Simulation summary

Within r2SCAN+rVV10, the AcIr(0 1 0) surface [Cmcm, orthorhombic] is found to have a surface formation energy of 0.8 J m-2.

Within r²SCAN, the LiDySe2(10-14) surface [R-3m, rhombohedral] is found to have a surface formation energy of 0.5 J m-2.

the Ba2Rh5B4(1 1 1) surface [Fddd, orthorhombic] was studied in r²SCAN, where its surface formation energy equals 1.2 J m-2.

the La3CuHfS7(10-11) surface [P6_3, hexagonal] was studied in r²SCAN, where its surface formation energy equals 0.6 J m-2.

Within r²SCAN, the Au2ZrGa(1 1 0) surface [Fm-3m, cubic] (remark: perhaps lowered by a distortion) is found to have a surface formation energy of 1.1 J m-2.

the BaRu2P2(0 0 1) surface [I4/mmm, tetragonal] was studied in PBE, where its surface formation energy equals 0.7 J m-2.

Within r²SCAN, the (11-20) surface of BeAl2O4 [P-3m1] is found to have a surface formation energy of 2.1 J m-2.

the LiZrTe2(10-10) surface [P-3m1, trigonal] was studied in r2SCAN+rVV10, where its surface formation energy equals 0.6 J m-2.

Within r2SCAN+rVV10, the (2-1-12) surface of PbMg2I6 [P-31m] is found to have a surface formation energy of 0.2 J m-2.

the Co3AlO6(01-12) surface [R3, rhombohedral] (nonmagnetic calculation) was studied in r²SCAN, where its surface formation energy equals 1.9 J m-2.

Within r²SCAN, the LaRhSi(1 1 0) surface [P2_13, cubic] is found to have a surface formation energy of 1.4 J m-2.

Within PBE, the LiC2(0001) surface [P6/mmm, hexagonal] (remark: perhaps lowered by a distortion) is found to have a surface formation energy of 0.2 J m-2.

Within r2SCAN+rVV10, the RhAsO4(1 0 1) surface [I4_1md, tetragonal] (remark: may be polar) is found to have a surface formation energy of 1.6 J m-2.

Within PBE, the LaAl2Ge2(0 0 1) surface [I4/mmm, tetragonal] (different surface termination) is found to have a surface formation energy of 0.8 J m-2.

the CsTh2Te6(1 0 0) surface [Amm2, orthorhombic] was studied in PBE, where its surface formation energy equals 0.2 J m-2.

the TbNi12B6(10-11) surface [R-3m, rhombohedral] (nonmagnetic calculation) was studied in r²SCAN, where its surface formation energy equals 2.3 J m-2.

the ZrGeTe(0 0 1) surface [P4/nmm, tetragonal] was studied in r2SCAN+rVV10, where its surface formation energy equals 0.2 J m-2.

The (0001) surface of La2Th4Tc9Os3 [R-3m] (another cut) was studied in PBE, where its surface formation energy equals 1.4 J m-2.

Within r2SCAN+rVV10, the antifluorite Rh2P(1 1 0) surface is found to have a surface formation energy of 2.2 J m-2.

the CaPt(2 1 1) surface [Pm-3m, cubic] was studied in PBE, where its surface formation energy equals 0.9 J m-2.

Within PBE, the BaSb2(1 1 1) surface [Cmcm, orthorhombic] is found to have a surface formation energy of 0.2 J m-2.

the Ba2Sc4Cu11(0001) surface [P-3m1, trigonal] was studied in r²SCAN, where its surface formation energy equals 0.2 J m-2.

The (100) surface of LaNiBi2 [P4/nmm] (no spin) was studied in r²SCAN, where its surface formation energy equals 0.8 J m-2.

the AcPdP(10-11) surface [P-6m2, hexagonal] was studied in r²SCAN, where its surface formation energy equals 1.0 J m-2.

the SrLaSe3(1 0 0) surface [P2_1/c, monoclinic] (different surface termination) was studied in r2SCAN+rVV10, where its surface formation energy equals 0.5 J m-2.

Within r2SCAN+rVV10, the (001) surface of Th2RuSnGe2 [Imm2] is found to have a surface formation energy of 1.1 J m-2.

Within r2SCAN+rVV10, the LiTiON(0001) surface [P-3m1, trigonal] is found to have a surface formation energy of 0.2 J m-2.

The (0001) surface of CsLi3Pt6 [P-31m] (another cut) was studied in PBE, where its surface formation energy equals 0.5 J m-2.

Within PBE, the CaLuPd2(1 1 1) surface [Fm-3m, cubic] is found to have a surface formation energy of 0.9 J m-2.

Within r²SCAN, the SmPdAs(10-12) surface [P6_3mc, hexagonal] is found to have a surface formation energy of 1.1 J m-2.

The (001) surface of CsZr2Ga2Te2 [I4/mmm] (another cut) was studied in r2SCAN+rVV10, where its surface formation energy equals 0.8 J m-2.

the YF3(12-30) surface [P6_3/m, hexagonal] was studied in r²SCAN, where its surface formation energy equals 0.6 J m-2.